DFT results

Crystal & Space group & System & Theory & Remark & Result \\
\hline
atomic aluminum adsorbed on the Al-terminated (110) surface of CuAl in the C2/m structure & - & most stable ideal bulk termination, β = 125° cell setting & PBEsol + transition-state theory with r2SCAN vibrations & the same calculation in r2SCAN missed its lab check on pure metals' adatoms; this ideal face wouldn't be stable in equilibrium; the path runs obliquely to this direction & log10 of the surface-defect hopping diffusivity in cm²/s at 300 °C, transverse to [1$\bar{1}$0] -6.0 \\
NiSi & Pnma & $\mathrm{V_{Ni}}$ & RPBE + transition-state theory with r2SCAN vibrations & the same calculation in r2SCAN missed its lab check on diffusion in compounds; a lower path may exist & log₁₀ of the defect's own diffusivity parallel to c (cm²/s, not multiplied by defect concentration) at 300 °C -19.8 \\